DFT results

Compound  Space group  System  Theory  Remark  ⁶⁹Ga isotropic hyperfine coupling [MHz]  Ga-69 dipolar hyperfine constant A_dip (A∥ = A_iso + 2A_dip) [MHz]
wurtzite gallium nitride  #186  Ca atom occupying a Ga lattice site (Ca_Ga), charge 0, spin 1/2, about Cs symmetry, nucleus: Ga with 4 N at 1.93 to 1.96 Å, 1.96 Å from the atom with the most spin, mean of 2 alike  PBEsol on HSE06 geometries  the isotropic part lacks core polarization  -55.3  2.33